With r²SCAN+rVV10, we obtain for rock-salt MgTe a one-dimensional rms displacement of Mg atoms at 0 K of 0.067 Å and a one-dimensional rms displacement of Te atoms at 0 K of 0.041 Å. Calculations on IrO<sub>6</sub>Sr<sub>3</sub>Y [R-3c] with DFT-r2SCAN yield a one-dimensional rms displacement of Sr atoms at 0 K of 0.038 Å, a one-dimensional rms displacement of Y atoms at 0 K of 0.034 Å, a one-dimensional rms displacement of Ir atoms at 0 K of 0.026 Å and a one-dimensional rms displacement of O atoms at 0 K of 0.057 Å. Calculations on Fe3Al2Si3 [P-1] with DFT-r2SCAN yield a one-dimensional rms displacement of Fe atoms at 0 K of 0.035 Å, a one-dimensional rms displacement of Al atoms at 0 K of 0.049 Å and a one-dimensional rms displacement of Si atoms at 0 K of 0.045 Å. With DFT-r2SCAN, we obtain for BCuSe<sub>2</sub> [C2/m] a one-dimensional rms displacement of Cu atoms at 0 K of 0.054 Å, a one-dimensional rms displacement of B atoms at 0 K of 0.059 Å and a one-dimensional rms displacement of Se atoms at 0 K of 0.043 Å. With r²SCAN+U, we obtain for NiO<sub>6</sub>Sr<sub>4</sub> [R-3c] a one-dimensional rms displacement of Sr atoms at 0 K of 0.039 Å, a one-dimensional rms displacement of Ni atoms at 0 K of 0.034 Å and a one-dimensional rms displacement of O atoms at 0 K of 0.057 Å. Calculations on S<sub>2</sub>TeY<sub>2</sub> [Immm] with r²SCAN+rVV10 yield a one-dimensional rms displacement of Y atoms at 0 K of 0.040 Å, a one-dimensional rms displacement of Te atoms at 0 K of 0.052 Å and a one-dimensional rms displacement of S atoms at 0 K of 0.051 Å. With DFT-r2SCAN, we obtain for 6H-BaTcO3 [P63/mmc] a one-dimensional rms displacement of Ba atoms at 0 K of 0.036 Å, a one-dimensional rms displacement of Tc atoms at 0 K of 0.030 Å and a one-dimensional rms displacement of O atoms at 0 K of 0.057 Å. Calculations on NiO<sub>7</sub>P<sub>2</sub>Sr [P2<sub>1</sub>/c] with r²SCAN+U yield a one-dimensional rms displacement of Sr atoms at 0 K of 0.041 Å, a one-dimensional rms displacement of Ni atoms at 0 K of 0.041 Å, a one-dimensional rms displacement of P atoms at 0 K of 0.040 Å and a one-dimensional rms displacement of O atoms at 0 K of 0.058 Å. Calculations on GaO<sub>6</sub>Y<sub>3</sub> [Cmc2<sub>1</sub>] with DFT-r2SCAN yield a one-dimensional rms displacement of Y atoms at 0 K of 0.034 Å, a one-dimensional rms displacement of Ga atoms at 0 K of 0.037 Å and a one-dimensional rms displacement of O atoms at 0 K of 0.055 Å. With r²SCAN+rVV10, we obtain for Li2HgBr4 [I-4] a one-dimensional rms displacement of Li atoms at 0 K of 0.099 Å, a one-dimensional rms displacement of Hg atoms at 0 K of 0.051 Å and a one-dimensional rms displacement of Br atoms at 0 K of 0.058 Å. With DFT-r2SCAN, we obtain for Ir<sub>7</sub>Ta [Fm-3m] a one-dimensional rms displacement of Ta atoms at 0 K of 0.026 Å and a one-dimensional rms displacement of Ir atoms at 0 K of 0.026 Å. Calculations on FePSe [P2<sub>1</sub>/c] with DFT-r2SCAN yield a one-dimensional rms displacement of Fe atoms at 0 K of 0.034 Å, a one-dimensional rms displacement of P atoms at 0 K of 0.043 Å and a one-dimensional rms displacement of Se atoms at 0 K of 0.033 Å. With DFT-r2SCAN, we obtain for Ir<sub>3</sub>Si<sub>4</sub> [Pnma] a one-dimensional rms displacement of Ir atoms at 0 K of 0.027 Å and a one-dimensional rms displacement of Si atoms at 0 K of 0.044 Å. Calculations on Al<sub>2</sub>CoMn [P4/mmm] with DFT-r2SCAN yield a one-dimensional rms displacement of Mn atoms at 0 K of 0.040 Å, a one-dimensional rms displacement of Co atoms at 0 K of 0.038 Å and a one-dimensional rms displacement of Al atoms at 0 K of 0.047 Å. With r²SCAN+U, we obtain for B<sub>7</sub>FMn<sub>3</sub>O<sub>13</sub> [R3c] a one-dimensional rms displacement of Mn atoms at 0 K of 0.044 Å, a one-dimensional rms displacement of B atoms at 0 K of 0.049 Å, a one-dimensional rms displacement of O atoms at 0 K of 0.049 Å and a one-dimensional rms displacement of F atoms at 0 K of 0.065 Å. With DFT-r2SCAN, we obtain for Cl<sub>4</sub>La<sub>3</sub>O<sub>4</sub>Sb [Pmm2] a one-dimensional rms displacement of La atoms at 0 K of 0.034 Å, a one-dimensional rms displacement of Sb atoms at 0 K of 0.037 Å, a one-dimensional rms displacement of O atoms at 0 K of 0.057 Å and a one-dimensional rms displacement of Cl atoms at 0 K of 0.057 Å. With r²SCAN+rVV10, we obtain for AgAlSe<sub>2</sub> [P-4m2] a one-dimensional rms displacement of Ag atoms at 0 K of 0.057 Å, a one-dimensional rms displacement of Al atoms at 0 K of 0.054 Å and a one-dimensional rms displacement of Se atoms at 0 K of 0.046 Å. Calculations on SmNiGa2 [Cmmm] with DFT-r2SCAN yield a one-dimensional rms displacement of Sm atoms at 0 K of 0.036 Å, a one-dimensional rms displacement of Ni atoms at 0 K of 0.043 Å and a one-dimensional rms displacement of Ga atoms at 0 K of 0.043 Å. With r²SCAN+U, we obtain for GaLiO<sub>8</sub>V<sub>4</sub> [I-4] a one-dimensional rms displacement of Li atoms at 0 K of 0.078 Å, a one-dimensional rms displacement of Ga atoms at 0 K of 0.036 Å, a one-dimensional rms displacement of V atoms at 0 K of 0.038 Å and a one-dimensional rms displacement of O atoms at 0 K of 0.051 Å. With DFT-r2SCAN, we obtain for AlC<sub>2</sub>Zr<sub>3</sub> MAX phase [P6<sub>3</sub>/mmc] a one-dimensional rms displacement of Zr atoms at 0 K of 0.032 Å, a one-dimensional rms displacement of Al atoms at 0 K of 0.069 Å and a one-dimensional rms displacement of C atoms at 0 K of 0.052 Å. With r²SCAN+U, we obtain for AsNiO<sub>6</sub>Rh [P-31c] a one-dimensional rms displacement of Ni atoms at 0 K of 0.040 Å, a one-dimensional rms displacement of Rh atoms at 0 K of 0.029 Å, a one-dimensional rms displacement of As atoms at 0 K of 0.034 Å and a one-dimensional rms displacement of O atoms at 0 K of 0.051 Å. Calculations on BaGe<sub>6</sub>N<sub>8</sub> [Imm2] with DFT-r2SCAN yield a one-dimensional rms displacement of Ba atoms at 0 K of 0.042 Å, a one-dimensional rms displacement of Ge atoms at 0 K of 0.034 Å and a one-dimensional rms displacement of N atoms at 0 K of 0.055 Å. Calculations on ErLiSe<sub>2</sub> [R-3m] with DFT-r2SCAN yield a one-dimensional rms displacement of Li atoms at 0 K of 0.118 Å, a one-dimensional rms displacement of Er atoms at 0 K of 0.035 Å and a one-dimensional rms displacement of Se atoms at 0 K of 0.042 Å. Calculations on LaZn<sub>2</sub> [Imma] with DFT-r2SCAN yield a one-dimensional rms displacement of La atoms at 0 K of 0.041 Å and a one-dimensional rms displacement of Zn atoms at 0 K of 0.049 Å.